First-principles data

Formula  Space group  Case  Theory  Remark  Result
BiLiSeTe  Pmn2$_1$  uniaxial [001] strain of +1%  PBEsol  -  maximum first-shell bond length around bismuth 3.514 angstrom; average transverse strain -0.185 %
Bi$_3$SbTe$_6$  Cm  under biaxial strain of -2% in the (100) plane  PBE+D3(BJ)  -  maximum first-shell bond length around bismuth 3.231 angstrom; lattice strain Δd/d$_0$ of the (100) planes 2.210 %
Bi$_4$Ni$_3$  C2/m  under biaxial strain of +3% in the (001) plane  PBE  doubtful  maximum first-shell bond length around bismuth 2.907 angstrom
Bi-IV  -  -  PBEsol  -  maximum first-shell bond length around bismuth 3.662 angstrom